Relaxed structures from a DFT study of these cases:
- a C dangling bond (backed by three C, a C on a Si site of the top layer) with added SH near the interface of SiO2 on the polar faces of 4H-SiC (model 4)
- a C dangling bond (backed by three C, a C on a Si site of the top layer) near the interface of SiO2 on the polar faces of 4H-SiC (model 4)

They can include metastable forms and reference structures, such as a clean host or a free molecule. Learned potentials proposed many of the starting structures, and made any amorphous part.

A periodic cell (C92H8O62SSi118, charge +2), relaxed in r2SCAN:
281
Lattice="11.0972 0 0 -0.4268 11.089 0 -0.2095 -0.4619 25.8273" pbc="T T T"
C 8.884 4.117 0.647
C 10.211 9.212 0.551
C 1.644 0.39 0.703
C 9.735 1.122 0.713
C 6.712 1.918 0.685
C 0.76 3.327 0.706
C 7.175 9.961 0.678
C 4.18 10.665 0.736
C 3.766 2.573 0.823
C 5.919 4.713 0.801
C 2.944 5.532 0.772
C -0.048 6.276 0.756
C 8.042 7.032 0.788
C 5.067 7.735 0.821
C 2.182 8.559 0.753
Si 6.311 0.155 1.25
Si 0.348 1.607 1.335
Si 8.448 2.372 1.294
Si 2.473 3.816 1.347
Si 10.591 4.566 1.335
Si 1.674 6.788 1.294
Si 9.765 7.521 1.302
Si 0.798 9.748 1.303
Si 8.919 10.46 1.252
Si 3.344 0.841 1.367
Si 7.625 5.305 1.366
Si 4.639 6.007 1.356
Si 6.765 8.239 1.377
Si 5.44 3.055 1.509
Si 3.839 8.975 1.508
C 6.346 0.128 3.193
C 0.359 1.597 3.228
C 8.467 2.347 3.211
C 10.598 4.556 3.232
C 1.657 6.79 3.213
C 9.76 7.523 3.213
C 0.791 9.724 3.209
C 8.908 10.461 3.178
C 3.351 0.845 3.261
C 5.472 3.059 3.345
C 2.486 3.812 3.25
C 7.619 5.294 3.259
C 4.651 6.016 3.259
C 6.771 8.256 3.262
C 3.806 8.986 3.344
Si 9.747 1.101 3.833
Si -0.057 6.289 3.839
Si 10.18 9.236 3.842
Si 7.2 9.984 3.841
Si 1.639 0.36 3.857
Si 6.776 1.831 3.879
Si 3.755 2.572 3.903
Si 0.779 3.322 3.86
Si 8.9 4.059 3.865
Si 5.921 4.796 3.904
Si 2.928 5.54 3.855
Si 8.058 7.023 3.866
Si 5.083 7.74 3.907
Si 2.072 8.496 3.875
Si 4.226 10.726 3.888
C 9.744 1.102 5.738
C 2.922 5.543 5.747
C -0.067 6.284 5.736
C 10.176 9.243 5.74
C 7.194 9.984 5.745
C 1.638 0.365 5.752
C 6.771 1.836 5.774
C 3.766 2.578 5.781
C 0.777 3.32 5.75
C 8.895 4.056 5.757
C 5.916 4.798 5.782
C 8.047 7.019 5.759
C 5.068 7.753 5.783
C 2.064 8.503 5.76
C 4.217 10.725 5.776
Si 8.048 0.608 6.396
Si 5.06 1.353 6.409
Si 2.057 2.094 6.385
Si 10.171 2.822 6.383
Si 7.196 3.562 6.402
Si 4.201 4.307 6.382
Si 1.21 5.048 6.363
Si 9.326 5.783 6.376
Si 6.341 6.521 6.402
Si 3.351 7.268 6.38
Si 0.355 8.008 6.375
Si 8.47 8.748 6.376
Si 5.494 9.486 6.397
Si 2.5 10.229 6.383
Si 10.6 10.966 6.375
C -0.068 -0.115 8.278
C 8.042 0.608 8.3
C 5.056 1.351 8.317
C 2.057 2.105 8.28
C 10.163 2.821 8.292
C 7.192 3.562 8.306
C 4.2 4.304 8.271
C 1.208 5.048 8.254
C 9.316 5.78 8.274
C 6.325 6.518 8.295
C 3.347 7.271 8.272
C 0.353 8.01 8.275
C 8.464 8.746 8.278
C 5.49 9.485 8.303
C 2.5 10.233 8.282
Si 1.646 0.383 8.887
Si 9.741 1.096 8.928
Si 6.768 1.84 8.933
Si 3.762 2.592 8.896
Si 0.769 3.336 8.892
Si 8.899 4.061 8.922
Si 5.9 4.788 8.907
Si 2.918 5.538 8.861
Si -0.072 6.273 8.874
Si 8.031 7.013 8.887
Si 5.05 7.76 8.911
Si 2.068 8.504 8.882
Si 10.17 9.252 8.887
Si 7.198 9.976 8.928
Si 4.206 10.708 8.928
C 2.918 5.538 10.731
C 1.657 0.399 10.776
C 9.735 1.09 10.844
C 6.766 1.835 10.841
C 3.757 2.591 10.802
C 0.747 3.344 10.791
C 8.895 4.064 10.834
C 5.887 4.774 10.808
C -0.071 6.275 10.754
C 8.021 7.009 10.763
C 5.046 7.757 10.815
C 2.066 8.505 10.767
C 10.177 9.258 10.774
C 7.201 9.973 10.838
C 4.21 10.699 10.845
Si 1.639 6.766 11.343
Si 9.743 7.516 11.325
Si 3.37 0.873 11.416
Si 0.351 1.615 11.402
Si 5.456 3.043 11.434
Si 2.454 3.839 11.388
Si 7.589 5.285 11.415
Si 4.603 6.022 11.394
Si 6.765 8.247 11.429
Si 0.798 9.761 11.359
Si 6.353 0.108 11.478
Si 8.474 2.345 11.48
Si 10.59 4.594 11.478
Si 3.748 8.964 11.466
Si 8.904 10.442 11.506
C 9.732 7.522 13.145
C 2.295 3.972 13.241
C 1.654 6.747 13.191
C 0.843 9.824 13.21
C 0.352 1.625 13.269
C 7.534 5.264 13.304
C 4.581 6.002 13.274
C 6.774 8.233 13.327
C 6.366 0.095 13.394
C 3.465 0.963 13.358
C 8.484 2.352 13.411
C 5.346 2.934 13.373
C 3.732 8.926 13.442
C 10.572 4.644 13.491
C 8.918 10.408 13.54
Si 8.09 7.006 13.832
Si 1.653 0.427 13.88
C 4.137 2.193 13.921
Si 5.802 4.765 13.93
Si 2.894 5.563 13.925
Si -0.027 6.498 13.949
Si 5.097 7.68 13.939
Si 1.888 8.453 13.949
Si 10.339 9.109 13.946
Si 9.781 1.088 13.998
Si 6.819 1.802 14.048
Si 0.737 3.321 13.988
Si 8.825 4.115 14.041
Si 4.243 10.638 13.981
Si 7.154 9.912 14.086
C 0.364 8.025 15.165
O 8.437 6.968 15.436
O 1.471 0.488 15.53
O 2.818 5.517 15.546
O 10.012 1.178 15.635
S 3.888 2.542 15.567
O 0.776 3.046 15.622
O 5.654 4.908 15.551
O 5.376 7.499 15.551
O 4.237 10.567 15.614
O 6.962 1.949 15.666
O 8.589 4.346 15.663
O 6.777 9.875 15.714
H 3.034 1.531 15.845
Si 0.393 1.555 16.205
H 0.358 8.083 16.247
Si 8.465 5.747 16.515
Si 5.619 6.223 16.541
Si 5.455 10.199 16.647
Si 2.91 5.544 17.171
Si 6.773 1.865 17.286
O 7.054 6.034 17.314
O 9.804 5.746 17.397
O 6.155 0.411 17.549
O 4.32 6.312 17.507
O 1.449 6.122 17.565
O 5.698 2.984 17.72
O 0.542 1.474 17.776
O 4.914 9.177 17.791
O 3.25 4.141 17.918
O 8.098 1.922 18.22
Si -0.025 6.227 18.267
O -0.363 7.783 18.584
Si 4.522 3.485 18.721
O 10.509 10.402 19.163
Si 0.248 0.892 19.264
Si 4.591 9.616 19.341
O 3.925 -0.283 19.436
O 3.808 2.259 19.434
O 0.046 5.247 19.568
Si -0.012 8.966 19.639
Si 8.526 1.964 19.808
O 5.348 4.388 19.787
O 1.591 9.005 19.764
O 10.149 1.81 19.863
O 5.958 10.054 20.018
O 1.618 0.97 20.111
Si 3.236 0.969 20.18
O 2.258 6.471 20.236
O 4.042 8.366 20.215
O 7.903 3.382 20.339
Si 2.535 8.023 20.64
O 7.995 0.767 20.771
Si 1.094 5.456 20.771
Si 6.45 3.895 20.893
O 8.246 9.262 20.932
O -0.514 8.499 21.106
Si 7.079 10.353 21.103
O 1.827 4.154 21.402
O 5.831 2.578 21.59
O 3.673 1.08 21.743
O 8.586 6.746 21.732
Si 9.154 8.259 21.802
O 6.576 5.115 21.934
O 0.401 6.176 22.044
O 2.148 8.214 22.216
Si 4.591 2.156 22.517
O 6.56 10.075 22.615
Si 7.514 6.111 22.775
O 3.811 3.511 22.941
Si 2.466 4.37 22.9
Si 1.397 7.021 23.041
O 2.624 5.951 23.308
O 6.649 7.378 23.392
O 9.181 8.566 23.409
Si 6.253 8.944 23.736
O 5.212 1.535 23.888
O 8.269 5.196 23.922
O 7.659 2.562 24.046
O 4.645 9.026 23.952
O 2.974 -0.341 24.137
O 0.992 1.429 24.102
O 10.13 3.26 24.091
O 1.497 3.917 24.086
O -0.015 10.054 24.069
O 0.332 7.463 24.183
Si 10.375 8.677 24.508
Si 8.664 3.737 24.579
Si 1.474 0.003 24.669
Si 0.481 2.846 24.681
Si 6.278 2.279 24.854
Si 3.469 9.628 24.866
O 7.039 9.476 25.059
O 5.742 3.84 25.217
O 2.451 8.332 25.199
H 9.53 0.67 25.44
H 2.771 5.08 25.509
H -0.263 5.797 25.488
H 7.793 6.569 25.524
H 3.623 2.124 25.556
H 4.798 7.279 25.555

A periodic cell (C92H8O62SSi118, charge +1, net moment 1 μB), relaxed in r2SCAN:
281
Lattice="11.0972 0 0 -0.4268 11.089 0 -0.2095 -0.4619 25.8273" pbc="T T T"
C 8.885 4.115 0.649
C 10.211 9.212 0.554
C 1.645 0.39 0.707
C 9.736 1.119 0.717
C 6.713 1.915 0.687
C 0.762 3.326 0.709
C 7.175 9.961 0.687
C 4.18 10.663 0.74
C 3.768 2.571 0.827
C 5.919 4.713 0.809
C 2.944 5.531 0.776
C -0.046 6.275 0.759
C 8.043 7.03 0.791
C 5.069 7.734 0.824
C 2.181 8.557 0.761
Si 6.314 0.15 1.253
Si 0.35 1.604 1.339
Si 8.45 2.368 1.297
Si 10.594 4.565 1.339
Si 1.677 6.785 1.299
Si 9.767 7.517 1.305
Si 0.802 9.744 1.305
Si 8.918 10.456 1.256
Si 3.347 0.838 1.371
Si 2.478 3.814 1.351
Si 7.626 5.301 1.369
Si 4.642 6.004 1.358
Si 6.768 8.236 1.38
Si 5.444 3.054 1.512
Si 3.84 8.968 1.51
C 6.346 0.126 3.196
C 0.36 1.596 3.231
C 8.467 2.346 3.212
C 10.599 4.555 3.235
C 1.658 6.788 3.217
C 9.761 7.522 3.216
C 0.792 9.723 3.212
C 8.909 10.459 3.182
C 3.351 0.844 3.264
C 5.473 3.057 3.349
C 2.487 3.811 3.254
C 7.62 5.292 3.262
C 4.652 6.015 3.263
C 6.772 8.254 3.266
C 3.806 8.984 3.346
Si 9.747 1.101 3.834
Si -0.058 6.29 3.84
Si 10.18 9.237 3.843
Si 7.199 9.983 3.842
Si 1.638 0.36 3.859
Si 6.775 1.83 3.881
Si 3.755 2.571 3.905
Si 0.779 3.322 3.862
Si 8.899 4.06 3.867
Si 5.92 4.796 3.905
Si 2.928 5.54 3.858
Si 8.057 7.022 3.867
Si 5.082 7.74 3.908
Si 2.071 8.497 3.876
Si 4.225 10.725 3.889
C 9.745 1.1 5.739
C -0.066 6.283 5.738
C 10.177 9.242 5.742
C 7.195 9.982 5.746
C 1.639 0.364 5.753
C 6.772 1.834 5.776
C 3.768 2.576 5.784
C 0.778 3.319 5.752
C 8.896 4.054 5.759
C 5.918 4.796 5.784
C 2.923 5.542 5.75
C 8.048 7.017 5.761
C 5.069 7.751 5.785
C 2.065 8.502 5.761
C 4.217 10.723 5.777
Si 8.049 0.606 6.396
Si 5.061 1.351 6.409
Si 2.058 2.093 6.388
Si 10.171 2.821 6.384
Si 7.196 3.561 6.402
Si 4.201 4.306 6.385
Si 1.21 5.047 6.365
Si 9.326 5.781 6.377
Si 6.341 6.519 6.403
Si 3.35 7.266 6.382
Si 0.356 8.007 6.376
Si 8.471 8.747 6.377
Si 5.494 9.484 6.397
Si 2.501 10.228 6.384
Si 10.601 10.965 6.376
C -0.066 -0.116 8.28
C 8.044 0.605 8.301
C 5.058 1.349 8.316
C 2.058 2.104 8.282
C 10.165 2.819 8.292
C 7.193 3.559 8.307
C 4.201 4.303 8.274
C 1.208 5.047 8.255
C 9.317 5.778 8.275
C 6.326 6.516 8.296
C 3.348 7.269 8.273
C 0.354 8.009 8.276
C 8.466 8.744 8.279
C 5.492 9.482 8.304
C 2.502 10.232 8.282
Si 1.648 0.382 8.889
Si 9.743 1.095 8.928
Si 6.769 1.837 8.932
Si 3.767 2.588 8.899
Si 0.769 3.335 8.896
Si 8.9 4.059 8.923
Si 5.901 4.785 8.908
Si 2.918 5.536 8.866
Si -0.071 6.271 8.877
Si 8.032 7.011 8.887
Si 5.05 7.757 8.911
Si 2.069 8.502 8.883
Si 10.172 9.25 8.888
Si 7.2 9.973 8.927
Si 4.208 10.706 8.927
C 2.916 5.532 10.733
C 1.659 0.399 10.777
C 9.738 1.09 10.844
C 6.769 1.832 10.84
C 3.759 2.589 10.801
C 0.753 3.344 10.79
C 8.896 4.063 10.835
C 5.887 4.771 10.809
C -0.071 6.274 10.757
C 8.022 7.006 10.764
C 5.046 7.753 10.814
C 2.067 8.504 10.766
C 10.179 9.257 10.774
C 7.203 9.971 10.837
C 4.213 10.697 10.844
Si 1.643 6.765 11.346
Si 9.745 7.515 11.327
Si 3.376 0.872 11.414
Si 0.356 1.617 11.403
Si 5.457 3.037 11.431
Si 2.461 3.829 11.393
Si 7.589 5.282 11.416
Si 4.601 6.017 11.393
Si 6.765 8.244 11.428
Si 0.801 9.76 11.36
Si 6.356 0.105 11.475
Si 8.476 2.344 11.478
Si 10.592 4.592 11.482
Si 3.749 8.961 11.464
Si 8.906 10.442 11.504
C 9.728 7.526 13.147
C 2.296 3.966 13.239
C 1.653 6.769 13.192
C 0.84 9.832 13.212
C 0.352 1.63 13.27
C 7.527 5.264 13.305
C 4.574 6 13.273
C 6.771 8.233 13.325
C 6.369 0.092 13.394
C 3.472 0.959 13.36
C 8.486 2.355 13.409
C 5.351 2.928 13.374
C 3.73 8.926 13.439
C 10.563 4.644 13.497
C 8.918 10.411 13.539
Si 8.086 7.007 13.827
Si 1.651 0.433 13.877
C 4.159 2.172 13.928
Si 5.795 4.767 13.925
Si 2.874 5.568 13.904
Si -0.03 6.505 13.942
Si 5.091 7.678 13.931
Si 1.877 8.458 13.947
Si 10.334 9.116 13.943
Si 9.782 1.092 13.992
Si 6.824 1.801 14.042
Si 0.733 3.336 13.976
Si 8.823 4.125 14.035
Si 4.245 10.634 13.976
Si 7.155 9.912 14.079
C 0.358 8.036 15.167
O 8.429 6.971 15.435
O 1.474 0.494 15.531
O 5.651 4.907 15.55
O 2.813 5.519 15.535
O 5.372 7.503 15.547
O 10.012 1.179 15.633
S 3.901 2.528 15.565
O 0.775 3.052 15.618
O 4.241 10.558 15.612
O 6.968 1.944 15.664
O 8.583 4.348 15.664
O 6.784 9.873 15.712
H 3.035 1.527 15.842
Si 0.394 1.564 16.195
H 0.338 8.095 16.248
Si 8.458 5.749 16.509
Si 5.614 6.225 16.533
Si 5.459 10.194 16.64
Si 2.908 5.541 17.154
Si 6.777 1.859 17.279
O 7.047 6.036 17.313
O 9.794 5.75 17.401
O 6.16 0.405 17.547
O 4.315 6.312 17.502
O 1.447 6.113 17.564
O 5.707 2.979 17.726
O 0.538 1.48 17.771
O 4.918 9.176 17.79
O 3.255 4.139 17.908
O 8.101 1.914 18.219
Si -0.027 6.226 18.26
O -0.357 7.784 18.581
Si 4.525 3.487 18.714
O 10.511 10.404 19.159
Si 0.25 0.895 19.255
Si 4.594 9.617 19.338
O 3.932 -0.279 19.435
O 3.807 2.265 19.433
O 0.042 5.254 19.569
Si -0.01 8.967 19.635
Si 8.526 1.961 19.805
O 5.348 4.39 19.783
O 1.593 9.011 19.764
O 10.15 1.806 19.864
O 5.962 10.047 20.02
O 1.621 0.97 20.104
Si 3.239 0.973 20.177
O 2.256 6.476 20.235
O 4.041 8.369 20.213
O 7.902 3.38 20.336
Si 2.535 8.026 20.639
O 7.992 0.766 20.77
Si 1.091 5.462 20.771
Si 6.45 3.896 20.889
O 8.251 9.264 20.933
O -0.512 8.501 21.102
Si 7.081 10.351 21.107
O 1.822 4.159 21.401
O 5.829 2.581 21.588
O 3.675 1.082 21.741
O 8.59 6.747 21.733
Si 9.159 8.261 21.805
O 6.581 5.117 21.927
O 0.403 6.183 22.045
O 2.15 8.216 22.216
Si 4.592 2.158 22.519
O 6.563 10.073 22.617
Si 7.518 6.111 22.777
O 3.807 3.512 22.936
Si 2.461 4.371 22.9
Si 1.398 7.026 23.045
O 2.624 5.952 23.304
O 6.649 7.378 23.387
O 9.186 8.568 23.409
Si 6.254 8.944 23.744
O 5.214 1.538 23.886
O 8.273 5.191 23.918
O 7.658 2.561 24.046
O 4.645 9.029 23.95
O 2.975 -0.344 24.139
O 0.999 1.43 24.105
O 10.13 3.254 24.093
O 1.49 3.92 24.083
O -0.014 10.057 24.072
O 0.331 7.466 24.183
Si 10.376 8.682 24.517
Si 8.665 3.733 24.586
Si 1.477 0.003 24.677
Si 0.481 2.845 24.689
Si 6.278 2.279 24.861
Si 3.47 9.625 24.873
O 7.044 9.467 25.061
O 5.74 3.836 25.218
O 2.455 8.328 25.198
H 9.531 0.668 25.444
H 2.772 5.078 25.513
H -0.262 5.796 25.492
H 7.793 6.57 25.528
H 3.624 2.122 25.561
H 4.8 7.277 25.559

A periodic cell (C92H8O62SSi118, charge +2), relaxed in r2SCAN:
281
Lattice="11.0972 0 0 -0.4268 11.089 0 -0.2095 -0.4619 25.8273" pbc="T T T"
C 8.88 4.12 0.641
C 10.206 9.213 0.553
C 1.638 0.392 0.704
C 9.732 1.122 0.714
C 6.708 1.917 0.682
C 0.756 3.328 0.704
C 7.172 9.962 0.692
C 4.175 10.667 0.737
C 3.763 2.575 0.822
C 5.915 4.716 0.802
C 2.941 5.535 0.771
C -0.051 6.278 0.758
C 8.04 7.033 0.789
C 5.067 7.737 0.822
C 2.177 8.561 0.757
Si 6.31 0.153 1.246
Si 0.345 1.608 1.331
Si 8.446 2.372 1.286
Si 2.473 3.818 1.341
Si 10.588 4.568 1.331
Si 4.639 6.007 1.35
Si 1.673 6.789 1.292
Si 9.763 7.52 1.301
Si 0.798 9.747 1.298
Si 8.916 10.458 1.252
Si 3.342 0.842 1.362
Si 7.623 5.304 1.361
Si 6.765 8.238 1.38
Si 5.44 3.057 1.504
Si 3.837 8.972 1.502
C 6.345 0.131 3.193
C 0.358 1.601 3.229
C 8.466 2.352 3.207
C 2.485 3.816 3.248
C 10.597 4.56 3.231
C 1.657 6.792 3.214
C 9.759 7.526 3.216
C 0.79 9.726 3.21
C 8.908 10.464 3.183
C 3.349 0.848 3.26
C 5.472 3.062 3.344
C 7.62 5.296 3.258
C 4.651 6.019 3.26
C 6.771 8.258 3.267
C 3.804 8.988 3.343
Si 1.636 0.364 3.848
Si 9.745 1.107 3.826
Si 2.926 5.545 3.848
Si -0.058 6.293 3.834
Si 10.179 9.24 3.836
Si 7.198 9.988 3.835
Si 6.776 1.836 3.869
Si 3.754 2.577 3.891
Si 0.777 3.328 3.852
Si 8.899 4.064 3.859
Si 5.921 4.801 3.896
Si 8.057 7.026 3.862
Si 5.08 7.744 3.901
Si 2.07 8.499 3.867
Si 4.224 10.728 3.876
C 9.745 1.108 5.739
C 0.779 3.326 5.749
C 2.923 5.547 5.748
C -0.064 6.287 5.739
C 10.177 9.245 5.741
C 7.196 9.988 5.747
C 1.638 0.368 5.75
C 6.776 1.842 5.769
C 3.769 2.582 5.778
C 8.9 4.06 5.759
C 5.921 4.804 5.782
C 8.05 7.023 5.761
C 5.068 7.757 5.785
C 2.065 8.504 5.76
C 4.217 10.727 5.771
Si 8.049 0.613 6.389
Si 5.067 1.357 6.385
Si 2.056 2.101 6.368
Si 10.175 2.829 6.381
Si 7.2 3.568 6.395
Si 4.205 4.316 6.369
Si 1.213 5.052 6.361
Si 9.328 5.788 6.373
Si 6.344 6.528 6.397
Si 3.352 7.269 6.379
Si 0.356 8.011 6.372
Si 8.47 8.753 6.373
Si 5.496 9.489 6.385
Si 2.5 10.229 6.366
Si 10.596 10.969 6.36
C 11.021 -0.114 8.273
C 8.045 0.616 8.301
C 5.066 1.354 8.299
C 2.061 2.109 8.273
C 10.176 2.828 8.3
C 7.2 3.569 8.305
C 4.21 4.316 8.267
C 1.215 5.051 8.261
C 9.322 5.788 8.276
C 6.33 6.53 8.292
C 3.351 7.27 8.279
C 0.356 8.014 8.279
C 8.465 8.754 8.28
C 5.496 9.488 8.307
C 2.501 10.232 8.277
Si 1.632 0.381 8.832
Si 3.779 2.6 8.837
Si 9.742 1.106 8.926
Si 6.777 1.849 8.926
Si 0.779 3.344 8.902
Si 8.909 4.069 8.922
Si 5.915 4.802 8.899
Si 2.922 5.537 8.872
Si -0.067 6.276 8.878
Si 8.036 7.022 8.886
Si 5.053 7.762 8.913
Si 2.071 8.497 8.883
Si 10.17 9.251 8.887
Si 7.205 9.987 8.932
Si 4.213 10.71 8.877
C 1.633 0.392 10.761
C 9.738 1.1 10.845
C 6.77 1.847 10.84
C 3.783 2.589 10.769
C 0.783 3.347 10.82
C 8.913 4.074 10.838
C 5.901 4.794 10.793
C 2.931 5.518 10.752
C -0.06 6.276 10.763
C 8.029 7.023 10.764
C 5.048 7.774 10.818
C 2.073 8.498 10.773
C 10.179 9.263 10.777
C 7.198 9.99 10.847
C 4.209 10.705 10.869
Si 3.348 0.868 11.079
Si 9.752 7.517 11.333
Si 0.342 1.625 11.413
Si 5.483 3.074 11.425
Si 2.503 3.807 11.403
Si 7.607 5.299 11.415
Si 4.619 6.036 11.396
Si 1.654 6.751 11.357
Si 6.77 8.259 11.436
Si 0.8 9.738 11.365
Si 6.361 0.132 11.499
Si 8.475 2.36 11.479
Si 10.612 4.595 11.491
Si 3.744 8.961 11.489
Si 8.908 10.452 11.514
C 1.693 6.703 13.205
C 9.753 7.517 13.155
C 0.857 9.811 13.209
C 0.332 1.615 13.274
C 2.639 3.681 13.331
C 7.569 5.286 13.302
C 4.6 6.042 13.271
C 6.782 8.252 13.332
C 6.35 0.123 13.41
C 8.444 2.376 13.398
C 5.311 3.037 13.353
C 10.647 4.612 13.512
C 3.73 8.974 13.455
C 8.924 10.424 13.546
C 3.809 2.676 13.718
Si 8.102 7.022 13.837
C 3.406 1.117 13.908
Si 5.824 4.809 13.906
Si 2.936 5.494 13.891
Si 5.099 7.711 13.946
Si 1.559 0.396 13.952
Si 9.73 1.124 13.992
Si 6.744 1.865 14.031
Si 0.826 3.285 13.96
Si 8.853 4.123 14.035
Si -0.001 6.487 13.954
Si 1.9 8.426 13.951
Si 10.345 9.106 13.957
Si 7.163 9.929 14.09
Si 4.254 10.678 14.065
C 0.381 8.022 15.168
O 8.435 6.977 15.444
S 3.752 2.057 15.46
O 5.636 4.897 15.531
O 2.804 5.4 15.514
O 1.256 0.344 15.575
O 9.91 1.293 15.633
O 0.864 2.962 15.618
O 5.376 7.502 15.557
O 6.922 1.94 15.654
O 8.598 4.35 15.655
O 6.851 9.849 15.725
O 4.308 10.455 15.678
H 2.502 2.559 15.76
Si 0.303 1.512 16.231
H 0.374 8.081 16.25
Si 8.457 5.746 16.512
Si 5.603 6.205 16.53
Si 5.544 10.131 16.69
Si 2.893 5.491 17.136
Si 6.775 1.842 17.274
O 7.037 6.014 17.304
O 9.789 5.743 17.403
O 1.435 6.071 17.535
O 4.288 6.278 17.476
O 6.259 0.354 17.569
O 5.61 2.892 17.645
O 0.472 1.49 17.797
O 3.238 4.072 17.845
O 5.001 9.124 17.844
O 8.082 1.985 18.227
Si -0.028 6.216 18.258
O -0.334 7.783 18.553
Si 4.497 3.436 18.686
O 10.486 10.393 19.161
Si 0.222 0.882 19.286
O 3.932 -0.293 19.403
O 3.766 2.255 19.448
Si 4.599 9.599 19.367
O 0.029 5.25 19.568
Si -0.02 8.958 19.628
O 5.356 4.351 19.716
Si 8.512 1.986 19.82
O 1.581 9.023 19.776
O 10.132 1.805 19.892
O 1.608 0.94 20.107
O 5.932 10.057 20.086
Si 3.228 0.94 20.175
O 2.225 6.479 20.229
O 4.024 8.355 20.229
O 7.9 3.402 20.362
Si 2.514 8.024 20.648
O 7.969 0.785 20.768
Si 1.071 5.459 20.777
Si 6.427 3.9 20.875
O 8.251 9.288 20.945
O 10.565 8.463 21.079
Si 7.08 10.371 21.135
O 1.81 4.155 21.395
O 5.806 2.582 21.568
O 3.679 1.044 21.734
O 8.551 6.748 21.713
Si 9.142 8.252 21.798
O 6.528 5.132 21.904
O 0.386 6.17 22.057
O 2.129 8.21 22.224
Si 4.581 2.14 22.506
O 6.584 10.098 22.651
Si 7.481 6.111 22.759
O 3.789 3.488 22.924
Si 2.453 4.361 22.893
Si 1.388 7.013 23.052
O 2.62 5.942 23.298
O 6.63 7.384 23.382
O 9.186 8.546 23.404
Si 6.251 8.95 23.749
O 5.212 1.532 23.877
O 8.238 5.188 23.898
O 4.642 9.043 23.947
O 7.654 2.557 24.041
O 2.966 -0.336 24.138
O 0.973 1.426 24.101
O 10.122 3.271 24.086
O 1.489 3.913 24.084
O -0.019 10.048 24.068
O 0.33 7.455 24.197
Si 10.371 8.672 24.513
Si 8.652 3.739 24.572
Si 1.464 0.002 24.67
Si 0.469 2.846 24.681
Si 6.272 2.278 24.851
Si 3.463 9.632 24.867
O 7.048 9.452 25.071
O 5.733 3.835 25.212
O 2.454 8.331 25.197
H 9.527 0.667 25.441
H 2.768 5.084 25.507
H -0.267 5.8 25.491
H 7.79 6.575 25.525
H 3.621 2.124 25.556
H 4.802 7.283 25.556
